First-principles data

When the reaction Ti-O + NH3 → Ti-NH2 + H-O of one molecule with one Ti-O bond in SrTiO3 in non-crystalline form (at one 1.77 Å bond picked for a low transition state, with the attacked Ti bonded to 5 O, and the leaving O to 1 Ti and 3 Sr at angles of 91°, 100° and 147° to the bond) is calculated with r²SCAN+rVV10 (remark: a learned potential made the glass; other bonds change too), the zero-point correction to the energy of the molecule beside the bond before it reacts (relative to the free gas and the empty glass) is 0.15 eV. We ran r²SCAN+rVV10 on the reaction Si-C + H2S → Si-SH + H-C of one molecule with one Si-C bond in amorphous Si40C44H60 (SiC:H, [H] = 42 at.%) (at one 1.9 Å bond picked for a low transition state, with the attacked Si bonded to 4 C, and the leaving C to 4 Si at angles of 84°, 104° and 136° to the bond) (remark: the glass is a bond-switching model) and found that its zero-point correction to the energy of the molecule beside the bond before it reacts (relative to the free gas and the empty glass) is 0.08 eV and its zero-point correction to the reaction energy (from the free gas and the empty glass) is 0.17 eV. When the reaction Si-H + HBr → Si-Br + H2 of one molecule with one Si-H bond in amorphous SiCN:H dielectric whose H atomic fraction is 21% (represented by Si46N32C26H28) (at one 1.5 Å bond picked as typical, with the attacked Si bonded to H at 1.50, C at 1.78, C at 1.82 and C at 1.97 Å, and the leaving H to 1 Si) is calculated with r²SCAN+rVV10 (remark: the glass is a bond-switching model; this glass's gap and easiest reactions may be those of defects), the zero-point correction to the energy of the molecule beside the bond before it reacts (relative to the free gas and the empty glass) is 0.05 eV and the zero-point correction to the reaction energy (from the free gas and the empty glass, with the by-product removed to the gas) is -0.09 eV. When the reaction Se-Se + HF → Se-F + H-Se of one molecule with one Se-Se bond in As2Se3 in non-crystalline form (at one 2.37 Å bond picked as typical, with the attacked Se bonded to 1 Se and 1 As, and the leaving Se to 1 Se and 1 As at an angle of 90° to the bond) is calculated with r²SCAN+rVV10 (remark: a learned potential made the glass), the zero-point correction to the energy of the molecule beside the bond before it reacts (relative to the free gas and the empty glass) is 0.04 eV and the zero-point correction to the reaction energy (from the free gas and the empty glass) is -0.01 eV. When the reaction Al-O + H2 → Al-H + H-O of one molecule with one Al-O bond in amorphous Al2SiO5 (at one 1.92 Å bond picked for a low transition state, with the attacked Al bonded to 5 O, and the leaving O to 3 Al at angles of 124° and 127° to the bond) is calculated with r²SCAN+rVV10 (remark: a learned potential made the glass), the zero-point correction to the energy of the molecule beside the bond before it reacts (relative to the free gas and the empty glass) is 0.11 eV, the zero-point correction to the transition-state energy (relative to the free gas and the empty glass) is 0.14 eV and the zero-point correction to the reaction energy (from the free gas and the empty glass) is 0.23 eV. When the reaction B-O + CH3OH → B-OCH3 + H-O of one molecule with one B-O bond in BPSG (Si28B6P4O75 model, Si:B:P = 14:3:2) (at one 1.35 Å bond picked as typical, with the attacked B bonded to 3 O, and the leaving O to 1 B and 1 Si at an angle of 149° to the bond) is calculated with r²SCAN+rVV10 (remark: the glass is a bond-switching model; the energy may include a settling of the glass), the zero-point correction to the energy of the molecule beside the bond before it reacts (relative to the free gas and the empty glass) is 0.14 eV.